Calculated properties

When substitutional Al on the Zr site complexed with substitutional Ta on the Zr site in monoclinic ZrO2 (#14) (charge -1, spin 1/2, about C1 symmetry, nucleus: Zr with 7 O at 2.06 to 2.34 Å, 3.24 Å from the atom with the most spin) is calculated with DD-PBE0 on HSE06 geometries (remark: hardly checked against measurements for such a metal; the isotropic part lacks core polarization), the ⁹¹Zr anisotropic hyperfine coupling constant b (A∥ = a + 2b) is 2.31 MHz.